Calculated properties

| crystal | case | theory | remark | result |
|---|---|---|---|---|
| bare NiSi(010), in the setting Pnma, whose b is the shortest axis | surface Si atom (bonded to 4 Ni and Si, and to C of the adsorbate; 0.2 Å above the adsorbate-free surface's top heavy atom; one of 2 alike) beside reacted GaEt3 (split into C2H5Ga (on Ni) and 2 × C2H5 (on Si)), coverage 0.89 per nm² | r2SCAN ΔSCF on r2SCAN+rVV10 geometries | its lab check passed, but had no case like this; the thin slab distorts; the surface is metastable, as it has a lower form; other products may be lower | EB(Si 2p3/2) (EF = 0, calibrated to one experimental line) 99.19 eV; ΔBE(Si 2p3/2) vs. the substrate peak -0.38 eV; Si 2p3/2 BE shift from the substrate line (initial-state part only) -0.46 eV; Si 2p3/2 final-state shift vs. the substrate line 0.08 eV |
| amorphous Si3N4 with 4.3 F and 4.3 NH per nm² | surface Si atom (bonded to F and 3 N; 2.2 Å below the surface's top heavy atom) | PBEsol ΔSCF on r2SCAN+rVV10 geometries | its lab check passed, but had no case like this; one small patch, and a learned potential made the glass; the surface is metastable, as it has a lower form | vacuum-referenced Si 2p3/2 core-level binding energy calibrated against one experimental peak 107.24 eV; ΔBE(Si 2p3/2) vs. the substrate peak 0.38 eV |
| bare CoSi2(111), ending in a Si-Co-Si trilayer | surface Si atom (bonded to 3 Co and 2 Si, and to N of the adsorbate; level with the adsorbate-free surface's top heavy atom; one of 2 alike) beside intact adsorbed SiH(NMe2)3, coverage 0.91 per nm² | r2SCAN ΔSCF on r2SCAN+rVV10 geometries | its lab check passed, but had no case like this; at best metastable, as a reacted form is lower | EB(Si 2p3/2) (EF = 0, calibrated to one experimental line) 99.39 eV; ΔBE(Si 2p3/2) vs. the substrate peak 0.00 eV; Si 2p3/2 BE shift from the substrate line (initial-state part only) 0.12 eV; Si 2p3/2 final-state shift vs. the substrate line -0.12 eV |
| hydrogen-passivated Si(100)-2×1 surface with a single H on every dimer atom | Si atom (in Cl2Si; bonded to 2 Cl, and to 2 Si of the surface) of reacted SiCl2 (inserted into a surface Si-Si bond), coverage 0.85 per nm² | PBEsol ΔSCF on r2SCAN+rVV10 geometries | its lab check passed, but had no case like this; other products may be lower | Si 2p3/2 XPS binding energy referred to the vacuum level of the surface before adsorption and calibrated to a single measured peak 105.68 eV; ΔBE(Si 2p3/2) vs. the substrate peak 1.69 eV |
| hydroxylated monoclinic HfO2(-111), with 2.3 terminal OH and 2.3 bridging OH per nm² | Si atom (bonded to 3 H and N, and to 2 O of the surface) of intact adsorbed trisilylamine, coverage 0.76 per nm² | r2SCAN ΔSCF on r2SCAN+rVV10 geometries | its lab check passed, but had no case like this | Si 2p3/2 XPS binding energy referred to the vacuum level of the surface before adsorption and calibrated to a single measured peak 105.91 eV |
| clean Cu(111) | Si atom (bonded to 2 H and 2 Cl, and to 2 Cu of the surface) of intact adsorbed SiH2Cl2, coverage 1.14 per nm² | RPBE ΔSCF on r2SCAN+rVV10 geometries | its lab check passed, but had no case like this | EB(Si 2p3/2) (EF = 0, calibrated to one experimental line) 101.35 eV |
| α-quartz SiO₂(0001) with a geminal silanol surface concentration of 9.7 × 10¹⁴ cm⁻² | surface Si atom (bonded to 3 O, and to F of the adsorbate; 1.1 Å below the adsorbate-free surface's top heavy atom) beside reacted F2 (split into FHO (with OH from the slab, with no bond to the surface) and F (on Si)), coverage 0.70 per nm² | PBEsol ΔSCF on r2SCAN+rVV10 geometries | its lab check passed, but had no case like this; other products may be lower | Si 2p3/2 XPS binding energy referred to the vacuum level of the surface before adsorption and calibrated to a single measured peak 108.91 eV; ΔBE(Si 2p3/2) vs. the substrate peak 0.48 eV |
| amorphous Al2O3 with 7.2 OH per nm² | Si atom (bonded to 2 H and 2 Cl, and to O of the surface) of intact adsorbed SiH2Cl2, coverage 0.90 per nm² | PBEsol ΔSCF on r2SCAN+rVV10 geometries | its lab check passed, but had no case like this; one small patch, and a learned potential made the glass; the surface is metastable, as it has a lower form; a bond of the surface opens | Si 2p3/2 XPS binding energy referred to the vacuum level of the surface before adsorption and calibrated to a single measured peak 107.18 eV |
| H-terminated Si₀.₅Ge₀.₅(100)-(2×1) (one H per dimer atom) | surface Si atom (bonded to H, Si and 2 Ge; 0.1 Å below the surface's top heavy atom; one of 2 alike) | r2SCAN ΔSCF on r2SCAN+rVV10 geometries | one random arrangement of the alloy | vacuum-referenced Si 2p3/2 core-level binding energy calibrated against one experimental peak 104.14 eV; ΔBE(Si 2p3/2) vs. the substrate peak 0.19 eV; Si 2p3/2 BE shift from the substrate line (initial-state part only) -0.07 eV; Si 2p3/2 final-state shift vs. the substrate line 0.26 eV |
| bare C54-TiSi2(001) | surface Si atom (bonded to 2 Si and 4 Ti, and to Si of the adsorbate; 0.1 Å above the adsorbate-free surface's top heavy atom; one of 2 alike) beside reacted SiH2I2 (split into SiH2 (on Si and Ti) and 2 × I (on Ti)), coverage 0.64 per nm² | r2SCAN ΔSCF on r2SCAN+rVV10 geometries | its lab check passed, but had no case like this; the thin slab distorts; the surface is metastable, as it has a lower form; other products may be lower | EB(Si 2p3/2) (EF = 0, calibrated to one experimental line) 99.16 eV; ΔBE(Si 2p3/2) vs. the substrate peak 0.19 eV; Si 2p3/2 BE shift from the substrate line (initial-state part only) 0.22 eV; Si 2p3/2 final-state shift vs. the substrate line -0.03 eV |
| clean Ru(0001) | Si atom (in SiH; bonded to H, and to 3 Ru of the surface) of reacted SiH2 (split into SiH (on Ru) and H (on Ru)), coverage 0.99 per nm² | RPBE ΔSCF on r2SCAN+rVV10 geometries | its lab check passed, but had no case like this; other products may be lower | EB(Si 2p3/2) (EF = 0, calibrated to one experimental line) 98.84 eV |
| bare amorphous InGaZnO4 | Si atom (bonded to 4 Cl, and to O of the surface) of intact adsorbed SiCl4, coverage 0.86 per nm² | r2SCAN ΔSCF on r2SCAN+rVV10 geometries | its lab check passed, but had no case like this; one small patch, and a learned potential made the glass; at best metastable, as a reacted form is lower | Si 2p3/2 XPS binding energy referred to the vacuum level of the surface before adsorption and calibrated to a single measured peak 109.31 eV |